Q: What does binary-encounter-Bethe (BEB) theory on Hartree-Fock orbitals with an ωB97M-V threshold give for gaseous WOCl4(py) (name: tetrachlorooxo(pyridine)tungsten) (remark: not checked against measurements)?
A: The peak total electron-impact ionization cross section is 27.7 Å² and the electron energy at the peak of the ionization cross section is 78 eV.

Q: What does HSE06 on r2SCAN geometries give for Zn2SnO4 (P4122) with 6.25% of the O sites occupied by Cl (3.1×10²¹ cm⁻³) (periodic array of neutral dopants, site beside 3 Zn and 1 Sn, at the undoped r2SCAN lattice, no spin-orbit coupling) (remark: this method missed its lab check)?
A: The theoretical change in the band gap (undoped host with as many electrons in jellium) is -0.291 eV, the rise of the absorption edge (undoped host with as many electrons in jellium) is 1.766 eV, the optical effective mass (undoped host with as many electrons in jellium) is 0.539 m_e and the unscreened plasma energy (undoped host with as many electrons in jellium) is 2.81 eV.